Simulation summary

Q: What does HSEsol give for Y₂InN₃ (P3̄m1, #164) (with the lattice vectors of Sc₂InN₃)?
A: The theoretical band gap is 2.00 eV.

Task: estimate the rVV10 result for GeSiO₄ (P2₁, #4).
Answer: theoretical band gap 3.62 eV

Task: estimate the LDA result for CdSnO₂ (P4/nmm, #129).
Answer: theoretical band gap 0.86 eV

Task: estimate the rVV10 result for Nb₃Co₃GeSi₂ (P6̄, #174).
Answer: theoretical band gap 0.00 eV

Task: estimate the r2SCAN result for Sn₂NF₄Cl (Pmmm, #47).
Answer: theoretical band gap 0.00 eV

Task: estimate the PBEsol result for an isolated sheet of In₅GaTe₂Se₄.
Answer: theoretical band gap 1.10 eV

As measured, Si0.5Ge0.5 (alloy, amorphous) has an optical gap of 1.45 eV (film, hydrogenated a-Si,Ge:H, about 50 at.% Ge, glow discharge, Tauc plot).
Q: What does GW (G0W0@LDA) give for zinc-blende SiGe (F-43m)?
A: The theoretical band gap is 0.97 eV.

Task: estimate the rev-vdW-DF2 result for HfGeTi₂O₈ (Pmm2, #25) (-3% equibiaxial strain in (001), other strain components zero).
Answer: theoretical band gap 2.67 eV

Q: What does HSE06 give for an isolated sheet of Zr₂SnPtSe₈ (with the lattice vectors of Zr₂SnPtS₈)?
A: The theoretical band gap is 0.77 eV.

Q: What does r2SCAN give for In₄Se₃S (P3m1, #156)?
A: The theoretical band gap is 0.89 eV.

Measurements on SiO2 (amorphous, fused silica) find a band gap of 9.0 eV (298 K).
Q: What does PBE give for α-cristobalite silicon dioxide (P4₁2₁2, #92)?
A: The theoretical band gap is 5.53 eV.

Q: What does HSE06@PBE give for Li₂SrNb₂O₇ (Cmcm, #63) (under uniaxial strain of -1.5% in the [010] direction)?
A: The theoretical band gap is 3.75 eV.